Computed values

Calculations on the Ag-H pair (Ag on Cu's site and interstitial H) in Cu (Fm-3m) (108-site supercell, 4.00 Å apart, sharing 1 host neighbour, H beside 6 Cu) with DFT-r2SCAN yield a relaxation volume change ΔV_rel on pairing of -0.1 Å^3, a largest shift in position of any host atom of 0.07 Å, a QTAIM atomic charge q(Ag) of -0.17 e, a d_min(Ag-Cu) of 2.57 Å, an off-centre shift of silver relative to its lattice site of 0.01 Å and a QTAIM atomic charge q(H) of -0.28 e.